{"compound": "SrAu2SnSe4", "space_group": "I222", "system": "(010) surface, 11.8 Å film", "method": "hybrid DFT (HSE06)", "calculated minimum direct energy gap [eV]": 1.916}
{"compound": "francium zinc iodide (FrZnI3)", "space_group": "Cmc2_1", "system": "(010) slab, 14.7 Å slab", "method": "DFT-PBEsol", "calculated minimum direct energy gap [eV]": 3.008}
{"compound": "potassium vanadium chloride (KVCl6)", "space_group": "F-43m", "system": "(110) slab, 13.6 Å slab", "method": "HISS", "calculated minimum direct energy gap [eV]": 2.475}
{"compound": "Sr2AuBi", "space_group": "Fm-3m", "system": "(110) surface, 11.1 Å film", "method": "HSE12s", "calculated minimum direct energy gap [eV]": 0.761}
{"compound": "Ba2HfS2Se2", "space_group": "I4/mmm", "system": "(100) slab, 12.3 Å slab", "method": "hybrid DFT (HSE06)", "calculated minimum direct energy gap [eV]": 1.756}
{"compound": "sodium cadmium phosphide (NaCd4P3)", "space_group": "R-3m", "method": "sX-LDA", "calculated minimum direct energy gap [eV]": 0.326}
{"compound": "Cu2HfS2Se", "space_group": "C2/m", "system": "(001) surface, 13.3 Å film", "method": "hybrid DFT (HSE06)", "calculated minimum direct energy gap [eV]": 1.549}
{"compound": "SrAg2GeS4", "space_group": "I222", "method": "HISS+SOC", "calculated minimum direct energy gap [eV]": 2.163}
{"compound": "Sr4SSe3", "space_group": "P2/c", "system": "(110) surface, 11.0 Å film", "method": "vdW-DF3-opt1", "calculated minimum direct energy gap [eV]": 2.435}
{"compound": "RuPS", "space_group": "P2_1/c", "system": "(100) slab, 16.0 Å slab", "method": "HISS+SOC", "calculated minimum direct energy gap [eV]": 1.263}
{"compound": "Pb2CdSeTe2", "space_group": "C2/m", "system": "(110) surface, 8.3 Å film", "method": "HISS", "calculated minimum direct energy gap [eV]": 2.095}
{"compound": "BeZn2Te3", "system": "(100) film, about 8 Å thick ({110} on the underlying cubic axes)", "method": "HISS", "calculated minimum direct energy gap [eV]": 3.120}
{"compound": "calcium lanthanum silver telluride (CaLaAgTe3)", "space_group": "P2_1/m", "system": "(010) slab, 10.8 Å slab", "method": "hybrid DFT (HSE06)", "calculated minimum direct energy gap [eV]": 1.408}
{"compound": "TiSnS3Se", "space_group": "Imm2", "system": "(110) slab, 15.1 Å slab", "method": "hybrid DFT (HSE06)", "calculated minimum direct energy gap [eV]": 1.174}
{"compound": "ordered InP0.5As0.5", "space_group": "Pca2_1", "system": "(100) slab, 7.3 Å slab", "method": "hybrid DFT (HSE06)", "calculated minimum direct energy gap [eV]": 1.931}
{"compound": "Mg2ZnO3", "space_group": "Cmc21", "system": "(100) surface, 14.7 Å film", "method": "SCAN", "calculated minimum direct energy gap [eV]": 3.016}